{"formula": "bare hexagonal La2O3(0001)", "case": "ordered monolayer of the alcohol C8H18O (R-OH → RO* + H*, R = octyl, H* on a surface anion), 2.99 molecules per nm², 2 per cell", "xc": "rev-vdW-DF2", "remark": "includes a rearrangement of the surface", "number of gauche defects in the chains [per cell]": 0, "⟨N_bonds⟩ (molecule–surface) [per molecule]": 3, "avg. bond length, adsorbate O to substrate La [Å]": 2.61}
{"formula": "bare RuAl(110)", "case": "ordered monolayer of the carboxylic acid C13H26O2 (R-COOH → RCOO* + ½ H2, R = dodecyl), 5.32 molecules per nm², 2 per cell", "xc": "rev-vdW-DF2", "remark": "r2SCAN+rVV10's magnetism here may be an artefact", "number of gauche defects in the chains [per cell]": 0, "⟨N_bonds⟩ (molecule–surface) [per molecule]": 2, "O–Al adsorption bond length (O of the molecule, Al of the surface) [Å]": 1.88, "avg. bond length, adsorbate O to substrate Ru [Å]": 2.12}